Simulation summary

| crystal | space group | case | theory | density of states within about 0.4 eV of the Fermi level [states/eV per atom] | net spin moment of the cell [μB] | largest spin moment on one atom [μB] |
|---|---|---|---|---|---|---|
| Fe2Zn2OTe3 | No. 17 | neutral missing O atom (v_O), 32-atom supercell | BEEF-vdW | 0.694 | 0.012 | 2.602 |